According to optB88-vdW on rev-vdW-DF2 geometries, an ordered monolayer of the silanetriol C12H12O3Si (O-H* + R-Si(OH)3 → O-Si(OH)2R* + H2O, R = biphenyl-4-yl) on hydroxylated α-quartz SiO2(0001) (9.7 geminal silanols/nm²) (4.87 molecules per nm², 2 per cell) (remark: not checked against measurements; the silanes aren't cross-linked; includes a rearrangement of the surface) has a reaction energy per molecule (from the uncoated surface and the gas, negative if favourable) of -1.24 eV.
According to BEEF-vdW on rev-vdW-DF2 geometries, an ordered monolayer of the phosphonic acid C12H27O3P (R-PO(OH)2 → RPO3* + H2, R = dodecyl) on bare Co(0001) (3.17 molecules per nm², 1 per cell) (remark: not checked against measurements) has a reaction energy per molecule (from the uncoated surface and the gas, negative if favourable) of -1.48 eV and a work function of the uncoated surface of 5.14 eV.
According to BEEF-vdW on rev-vdW-DF2 geometries, an ordered monolayer of the silanetriol C10H7F17O3Si (O-H* + R-Si(OH)3 → O-Si(OH)2R* + H2O, R = 1H,1H,2H,2H-perfluorodecyl) on OH-covered (0001) face of α-Al2O3 bearing 15.3 bridging OH groups per square nanometre (2.56 molecules per nm², 1 per cell) (remark: not checked against measurements; the silanes aren't cross-linked) has a reaction energy per molecule (from the uncoated surface and the gas, negative if favourable) of -0.70 eV.
According to BEEF-vdW on rev-vdW-DF2 geometries, an ordered monolayer of the thiol C11H24OS (R-SH → RS* + ½ H2, R = 11-hydroxyundecyl) on pristine TiN(100) (3.74 molecules per nm², 1 per cell) (remark: not checked against measurements) has a reaction energy per molecule (from the uncoated surface and the gas, negative if favourable) of -1.40 eV and a work function of the uncoated surface of 3.15 eV.
According to r²SCAN+rVV10 on rev-vdW-DF2 geometries, an ordered monolayer of the thiol C11H24S (R-SH → RS* + ½ H2, R = undecyl) on unmodified copper (100) (4.51 molecules per nm², 2 per cell) (remark: not checked against measurements; without the metal adatoms that real thiolates bind) has a reaction energy per molecule (from the uncoated surface and the gas, negative if favourable) of -2.55 eV.
At the r²SCAN+rVV10 on rev-vdW-DF2 geometries level, an ordered monolayer of the alkyne C20H38 (Si-H* + R-C≡CH → Si-CH=CHR*, R = octadecyl) on (111) face of Si with one Si–H bond per top-layer atom (3.13 molecules per nm², 2 per cell) (remark: not checked against measurements) shows a reaction energy per molecule (from the uncoated surface and the gas, negative if favourable) of -3.50 eV.
According to optB88-vdW on rev-vdW-DF2 geometries, an ordered monolayer of the carboxylic acid C3H6O2 (R-COOH → RCOO* + H*, R = ethyl, H* on a surface anion) on bare monoclinic HfO2(001) (3.79 molecules per nm², 1 per cell) (remark: not checked against measurements; includes a rearrangement of the surface) has a reaction energy per molecule (from the uncoated surface and the gas, negative if favourable) of -2.64 eV.
At the optB88-vdW on rev-vdW-DF2 geometries level, an ordered monolayer of the thiol C18H38S (R-SH → RS* + ½ H2, R = octadecyl) on bare Mo(110) (4.77 molecules per nm², 1 per cell) (remark: not checked against measurements) shows a reaction energy per molecule (from the uncoated surface and the gas, negative if favourable) of -4.47 eV.
According to optB88-vdW on rev-vdW-DF2 geometries, an ordered monolayer of the alcohol C12H26O (R-OH → RO* + ½ H2, R = dodecyl) on unmodified tungsten (110) (4.04 molecules per nm², 2 per cell) (remark: not checked against measurements) has a reaction energy per molecule (from the uncoated surface and the gas, negative if favourable) of -2.91 eV.
At the r²SCAN+rVV10 on rev-vdW-DF2 geometries level, an ordered monolayer of the alcohol C18H38O (R-OH → RO* + H*, R = octadecyl, H* on a surface anion) on bare (001) surface of the monoclinic polymorph of WO3 (1.84 molecules per nm², 1 per cell) (remark: not checked against measurements; protons moved, so the layer isn't quite the equation's product) shows a reaction energy per molecule (from the uncoated surface and the gas, negative if favourable) of -2.63 eV.
At the rev-vdW-DF2 level, an ordered monolayer of the alcohol C12H26O (R-OH → RO* + H*, R = dodecyl, H* on a surface anion) on bare (101)-oriented anatase TiO2 substrate (5.17 molecules per nm², 2 per cell) (remark: not checked against measurements; protons moved, so the layer isn't quite the equation's product) shows a reaction energy per molecule (from the uncoated surface and the gas, negative if favourable) of -1.90 eV and a reaction energy per area (from the uncoated surface and the gas, negative if favourable) of -9.8 eV/nm².
At the rev-vdW-DF2 level, an ordered monolayer of the carboxylic acid C13H10O2 (R-COOH → RCOO* + ½ H2, R = biphenyl-4-yl) on unmodified ruthenium (0001) (3.97 molecules per nm², 2 per cell) (remark: not checked against measurements) shows a reaction energy per molecule (from the uncoated surface and the gas, negative if favourable) of -1.99 eV, a reaction energy per area (from the uncoated surface and the gas, negative if favourable) of -7.9 eV/nm² and a work function of the uncoated surface of 5.36 eV.